{"formula": "cubic gallium mononitride", "case": "-1.5% strain applied along the [111] axis", "xc": "Tersoff (force field)", "energy relative to the unstrained structure [meV/atom]": 2.569, "uniaxial stress (tension positive) [GPa]": -4.810}
{"formula": "greenockite (cadmium monosulfide)", "case": "uniaxial [1-100] strain of -1.5%, laterally clamped", "xc": "PET-OMat-S (machine-learned potential)", "energy relative to the unstrained structure [meV/atom]": 1.427, "uniaxial stress (tension positive) [GPa]": -1.175}
{"formula": "barium nickel trioxide", "sg": "P63mc", "case": "+3% strain applied along the [11-20] axis", "xc": "optB88-vdW", "remark": "doubtful", "energy relative to the unstrained structure [meV/atom]": 5.203, "uniaxial stress (tension positive) [GPa]": 4.081}
{"formula": "Cd2HfSnO6", "sg": "R3", "case": "(0001) biaxial strain, ε = +3%", "xc": "DFT (PBEsol)", "energy relative to the unstrained structure [meV/atom]": 21.68, "average in-plane normal stress (+ tensile, − compressive) [GPa]": 9.110}
{"formula": "Ba3HfZrTiO9", "sg": "P3m1", "case": "+2% biaxial strain in (0001), no Poisson relaxation", "xc": "r2SCAN meta-GGA", "energy relative to the unstrained structure [meV/atom]": 13.76, "average in-plane normal stress (+ tensile, − compressive) [GPa]": 7.515}
{"formula": "kesterite-type Cu2ZnGeTe4", "case": "+2% strain applied along the [100] axis", "xc": "r2SCAN+D3(BJ)-ATM", "energy relative to the unstrained structure [meV/atom]": 1.612, "uniaxial stress (tension positive) [GPa]": 0.982}
{"formula": "β-tungstia", "sg": "Pbcn", "case": "+1% strain applied along the [100] axis", "xc": "DFT (PBEsol)", "energy relative to the unstrained structure [meV/atom]": 0.048, "uniaxial stress (tension positive) [GPa]": 0.127}
{"formula": "germanium carbide", "sg": "R-3m", "case": "(10-10) biaxial strain, ε = +3%", "xc": "GFN1-xTB (tight binding)", "energy relative to the unstrained structure [meV/atom]": 22.93, "average in-plane normal stress (+ tensile, − compressive) [GPa]": 8.895}
{"formula": "scandium oxysulphide", "sg": "P-3m1", "case": "(0001) biaxial strain, ε = -1.5%", "xc": "MACE-MPA-0+D3(BJ) (machine-learned potential)", "energy relative to the unstrained structure [meV/atom]": 5.056, "average in-plane normal stress (+ tensile, − compressive) [GPa]": -4.100}
{"formula": "SnSi6C", "sg": "P-42m", "case": "(001) biaxial strain, ε = -1.2%", "xc": "DFT (PBEsol)", "energy relative to the unstrained structure [meV/atom]": 2.699, "average in-plane normal stress (+ tensile, − compressive) [GPa]": -1.937}
{"formula": "YRu2GeSi", "sg": "I4mm", "case": "(001) biaxial strain, ε = +2%", "xc": "DFT (PBEsol)", "energy relative to the unstrained structure [meV/atom]": 10.98, "average in-plane normal stress (+ tensile, − compressive) [GPa]": 5.352}
{"formula": "ordered Zn0.5Cd0.25Hg0.25S0.75Se0.25", "sg": "Amm2", "case": "(100) biaxial strain, ε = +2.25%", "xc": "DFT (PBEsol)", "energy relative to the unstrained structure [meV/atom]": 7.902, "average in-plane normal stress (+ tensile, − compressive) [GPa]": 2.463}
{"formula": "zirconium monotelluride", "sg": "P4/nmm", "case": "+2.4% biaxial strain in (001), no Poisson relaxation", "xc": "r2SCAN+D3(BJ)", "energy relative to the unstrained structure [meV/atom]": 19.03, "average in-plane normal stress (+ tensile, − compressive) [GPa]": 4.820}
{"formula": "ordered Mg0.5Hg0.5O", "sg": "R-3m", "case": "+1.2% strain applied along the [0001] axis", "xc": "DFT (PBEsol)", "energy relative to the unstrained structure [meV/atom]": 2.224, "uniaxial stress (tension positive) [GPa]": 4.511}
{"formula": "CuAu-ordered Ga0.5Al0.5N", "sg": "P-4m2", "case": "+2.25% shear deformation between [100] and [001]", "xc": "DFT (PBEsol)", "energy relative to the unstrained structure [meV/atom]": 2.800, "shear stress τ [GPa]": 3.645}
{"formula": "CaGe3S4", "sg": "Pm", "case": "(010) biaxial strain, ε = -1.2%", "xc": "r2SCAN+rVV10", "energy relative to the unstrained structure [meV/atom]": 1.537, "average in-plane normal stress (+ tensile, − compressive) [GPa]": -1.013}
{"formula": "cristobalite-type AlPO4", "sg": "I-4", "case": "-3% biaxial strain in the (001) plane", "xc": "DFT (PBEsol)", "energy relative to the unstrained structure [meV/atom]": 3.102, "average in-plane normal stress (+ tensile, − compressive) [GPa]": -0.976}
{"formula": "Th2NAsO", "sg": "P3m1", "case": "(0001) biaxial strain, ε = +0.5%", "xc": "DFT (PBEsol)", "energy relative to the unstrained structure [meV/atom]": 0.745, "average in-plane normal stress (+ tensile, − compressive) [GPa]": 1.223}
{"formula": "ordered BeS0.5Se0.5", "sg": "I-42d", "case": "-0.8% strain applied along the [100] axis", "xc": "DFT (PBEsol)", "energy relative to the unstrained structure [meV/atom]": 0.357, "uniaxial stress (tension positive) [GPa]": -0.871}
{"formula": "Li2BaTiO4", "sg": "I-42m", "case": "+0.75% strain applied along the [001] axis", "xc": "DFT-LDA", "energy relative to the unstrained structure [meV/atom]": 0.210, "uniaxial stress (tension positive) [GPa]": 0.836}
{"formula": "cadmium(II) selenide", "sg": "Fm-3m", "case": "(110) biaxial strain, ε = +2.4%", "xc": "HSE06 hybrid DFT", "energy relative to the unstrained structure [meV/atom]": 9.490, "average in-plane normal stress (+ tensile, − compressive) [GPa]": 2.687}
{"formula": "ordered Sn0.5Ge0.4Si0.1", "sg": "Imm2", "case": "+1.5% shear deformation between [001] and [100]", "xc": "GFN1-xTB (tight binding)", "energy relative to the unstrained structure [meV/atom]": 0.444, "shear stress τ [GPa]": 0.347}
{"formula": "Ga2AlN3", "sg": "Imm2", "case": "(001) biaxial strain, ε = -1%", "xc": "DFT (PBEsol)", "energy relative to the unstrained structure [meV/atom]": 1.907, "average in-plane normal stress (+ tensile, − compressive) [GPa]": -2.731}
{"formula": "cadmium diphosphide", "sg": "Pna21", "case": "uniaxial [010] strain of -1.5%, laterally clamped", "xc": "PBEsol+D3(BJ)", "energy relative to the unstrained structure [meV/atom]": 1.716, "uniaxial stress (tension positive) [GPa]": -1.444}
{"formula": "La2Zn2PSbO2", "sg": "P4mm", "case": "-1.5% strain applied along the [100] axis", "xc": "DFT-LDA", "energy relative to the unstrained structure [meV/atom]": 1.872, "uniaxial stress (tension positive) [GPa]": -2.218}
{"formula": "ordered InAs0.4Sb0.6", "sg": "Imm2", "case": "-4.5% biaxial strain in (001), no Poisson relaxation", "xc": "DFT-LDA", "energy relative to the unstrained structure [meV/atom]": 50.30, "average in-plane normal stress (+ tensile, − compressive) [GPa]": -6.341}
{"formula": "ordered Mg0.25Cd0.75O", "sg": "P-43m", "case": "uniaxial [110] strain of +1.5%, laterally clamped", "xc": "MACE-MPA-0+D3(BJ) (machine-learned potential)", "energy relative to the unstrained structure [meV/atom]": 1.516, "uniaxial stress (tension positive) [GPa]": 2.099}
{"formula": "LaH2I", "sg": "P-3m1", "case": "+5.4% shear deformation between [11-20] and [0001]", "xc": "DFT-LDA", "energy relative to the unstrained structure [meV/atom]": 1.440, "shear stress τ [GPa]": 0.406}
{"formula": "D022 tantalum trialuminide", "case": "+2.25% shear deformation between [100] and [001]", "xc": "PET-OMAD-S (machine-learned potential)", "energy relative to the unstrained structure [meV/atom]": 2.123, "shear stress τ [GPa]": 1.959}
{"formula": "MoPt2", "sg": "Immm", "case": "+1.6% biaxial strain in (100), no Poisson relaxation", "xc": "PET-OMat-S (machine-learned potential)", "energy relative to the unstrained structure [meV/atom]": 14.54, "average in-plane normal stress (+ tensile, − compressive) [GPa]": 9.155}
{"formula": "HfZrSnS6", "sg": "Cm", "case": "+2% biaxial strain in (001), no Poisson relaxation", "xc": "vdW-DF3-opt1", "energy relative to the unstrained structure [meV/atom]": 8.336, "average in-plane normal stress (+ tensile, − compressive) [GPa]": 2.890}
{"formula": "HfMoSi2C4", "sg": "P3m1", "case": "(0001) biaxial strain, ε = +2%", "xc": "SOGGA11", "energy relative to the unstrained structure [meV/atom]": 11.63, "average in-plane normal stress (+ tensile, − compressive) [GPa]": 7.426}